1. one Ni atom on free-standing monolayer 1T-HfSe2 with two Se vacancies, one in each face and as close as they can be: r2SCAN+rVV10 (remark: not checked against measurements; the empty opening is metastable) barrier to cross the sheet from its landing position 1.19 eV
2. one Li atom on suspended single-layer 1H-WSe₂ with two adjacent Se2 double vacancies, each an empty column: rev-vdW-DF2 on r2SCAN+rVV10 geometries (remark: not checked against measurements; assumes that the spin changes freely) barrier to cross the sheet from its landing position 1.23 eV
3. single Sb atom on free-standing monolayer 1H-MoSe₂ with a single Mo vacancy: rev-vdW-DF2 on r2SCAN+rVV10 geometries (remark: not checked against measurements; the top is a crossing of two electronic states; a trap on the path costs more to leave; assumes that the spin changes freely; leaving the opening costs more) barrier to cross the sheet from its landing position 1.06 eV
4. one W atom on free-standing monolayer 1H-MoS2 with one S vacancy in the upper face, at 4% biaxial tension: r2SCAN+rVV10 (remark: not checked against measurements) permeation barrier through the sheet from the upper side, relative to the adsorption site where the atom lands 2.14 eV, energy barrier for penetration through the sheet from below, measured from the landing site 2.14 eV
5. one K atom on free-standing monolayer 1H-WS2 with O in place of one S of the upper face: HSE06+rVV10 on r2SCAN+rVV10 geometries (remark: not checked against measurements) permeation barrier through the sheet from the upper side, relative to the adsorption site where the atom lands 10.81 eV, energy barrier for penetration through the sheet from below, measured from the landing site 10.35 eV
6. one W atom on a free-standing graphene monolayer with a divacancy and 4 substitutional O at its rim: r2SCAN+rVV10 (remark: not checked against measurements; the atom falls into the opening, which then holds it; a hop in from further out wasn't calculated; leaving the opening costs more) barrier to cross the sheet from its landing position 0.00 eV
7. Ag adatom on freestanding 1H-MoS₂ (monolayer) with a triple S-column vacancy around one ring: r2SCAN+rVV10 (remark: not checked against measurements; assumes that the spin changes freely) barrier to cross the sheet from its landing position 2.42 eV
8. Rh adatom on porous free-standing graphene lacking one six-atom ring, the 6 dangling-bond edge atoms each capped by one F: RPBE on r2SCAN+rVV10 geometries (remark: not checked against measurements; a trap on the path costs more to leave) barrier to cross the sheet from its landing position 1.60 eV
9. single Pt atom on freestanding monolayer h-BN with one N vacancy: rev-vdW-DF2 on r2SCAN+rVV10 geometries (remark: not checked against measurements; leaving the opening costs more) permeation barrier through the sheet from the upper side, relative to the adsorption site where the atom lands 4.02 eV, energy barrier for penetration through the sheet from below, measured from the landing site 4.02 eV
10. one Bi atom on free-standing graphene with a single C vacancy: r2SCAN+rVV10 (remark: not checked against measurements) barrier to cross the sheet from its landing position 7.34 eV
11. one tungsten atom on an unsupported 1H-WS₂ monolayer with two neighbouring sulfur vacancies on the upper side: RPBE on r2SCAN+rVV10 geometries (remark: not checked against measurements; from below, a trap on the path costs more to leave; leaving the opening costs more) permeation barrier through the sheet from the upper side, relative to the adsorption site where the atom lands 3.52 eV, energy barrier for penetration through the sheet from below, measured from the landing site 2.01 eV
12. one Ti atom on free-standing single-layer h-BN with one missing B atom, under 4% biaxial tensile strain: r2SCAN+rVV10 (remark: not checked against measurements; leaving the opening costs more) barrier to cross the sheet from its landing position 0.59 eV
13. one Ta atom on free-standing monolayer 1H-WS2 with a vacancy of one W and all its six S neighbours: HSE06+rVV10 on r2SCAN+rVV10 geometries (remark: not checked against measurements; the empty opening is metastable; leaving the opening costs more) barrier to cross the sheet from its landing position 0.39 eV
14. one Mn atom on free-standing graphene with a six-atom hole (one ring) whose 6 rim atoms each carry one H: r2SCAN+rVV10 (remark: not checked against measurements; assumes that the spin changes freely) barrier to cross the sheet from its landing position 1.57 eV
15. one Cr atom adsorbed on free-standing monolayer graphene with a pentagon-heptagon grain boundary of tilt angle 21.8°: rev-vdW-DF2 on r2SCAN+rVV10 geometries (remark: not checked against measurements) barrier to cross the sheet from its landing position 4.41 eV
16. one Ga atom on a free-standing trigonal-prismatic (1H) WS₂ monolayer lacking one S atom in the upper face and the S atom directly beneath it: r2SCAN+rVV10 (remark: not checked against measurements) barrier to cross the sheet from its landing position 3.59 eV